Computed values

| formula | symmetry | system | theory | result |
|---|---|---|---|---|
| Cl1 F2 H2 Hg5 | C2/m, no. 12 | - | r²SCAN+rVV10 | integrated solar absorptance A_sol of an optically flat surface 50 %; plasmonic FOM (−Re ε/Im ε) at 633 nm 0.39; reflectance R at λ = 633 nm 49 % |
| B1 Be2 Cu1 S4 | I-42m, no. 121 | temperature: 300 | Boltzmann equation in PET-MAD, on a structure that the potential relaxed and DFT didn't | relative weight of the Wigner coherence term in κ_lat at 300 K (BTE with an ML interatomic potential) 1 %; proportion of heat-carrying phonon scattering due to 4-phonon interactions at 300 K (Peierls-Boltzmann equation, machine-learning force field) 8 %; mean free path above which phonons carry half of the heat at 300 K (Boltzmann transport, machine-learned potential) 167.1 nm |
| Li1 Se3 Sn2 | C2/m, no. 12 | - | r²SCAN+rVV10 | cell volume per atom 23.7 Å³ per atom |
| V2Ga4Ge | P4/mbm | - | r²SCAN+rVV10 | net magnetization 0.00 μB/atom |
| Hg3SnF6 | P-1 | - | the Bethe-Salpeter equation (on r²SCAN's bands) | lowest singlet exciton binding energy from the Bethe–Salpeter equation 0.797 eV; energy of the first bright exciton relative to the lowest singlet exciton 0.000 meV; offset above S1 of the lowest singlet exciton that is not optically dark 0.000 meV; total oscillator strength f_tot of the first bright exciton 6.93 per nm³; oscillator strength of the first bright exciton along its strongest polarization direction 20.8 per nm³; singlet–triplet energy gap ΔEST 901.3 meV |
| Ba1 F1 H4 Li1 Na2 | I4/mcm, no. 140 | - | r²SCAN+rVV10 | crystal density 2.94 g/cm³; E_compound − E_competing phases 70 meV per atom; E_coh 2.84 eV per atom |
| TaNCl2 | Imm2 | - | HSE06 hybrid DFT | calculated smallest direct band-gap energy Eg,dir 1.31 eV |
| HfSeS | P21/m | - | r2SCAN meta-GGA | cell volume per atom 25.3 Å³ per atom |